{"compound": "LaNi2Al3", "space_group": "P6/mmm", "system": "neutral Al_Ni, 54-atom cell", "method": "DFT (PBEsol)", "density of electronic states g(E) within roughly 0.4 eV on either side of the Fermi level [states/eV per atom]": 0.592}
{"compound": "V3Al", "space_group": "P4/mmm", "system": "Fe substituting for V (9-fold site), 1 in 24", "method": "MS-B86bl", "remark": "doubtful", "density of electronic states g(E) within roughly 0.4 eV on either side of the Fermi level [states/eV per atom]": 0.696, "spin polarization ratio near the Fermi energy [%]": 3.78, "total spin magnetic moment of the cell [μ_B]": 3.041, "highest spin moment of any atom [μ_B]": 1.602}
{"compound": "Hf6FeNi", "space_group": "C2/m", "system": "neutral V_Fe, 32-atom cell", "method": "r2SCAN meta-GGA", "density of electronic states g(E) within roughly 0.4 eV on either side of the Fermi level [states/eV per atom]": 1.038}
{"compound": "Ti5V2C3", "space_group": "R-3m", "system": "O_C (site 1 of 2), 1 in 12", "method": "HISS", "remark": "doubtful: the cells may differ in a second way, such as a distortion that only some of them made, so their differences needn't come from the stated change", "density of electronic states g(E) within roughly 0.4 eV on either side of the Fermi level [states/eV per atom]": 0.454}